r2SCAN+rVV10 predicts that Fm-3m LiF(100) on Fm-3m SrF2(110) has a work of separation of 0.565 J/m², a shortest distance across of 2.09 Å and an interface dipole of 1.04 eV.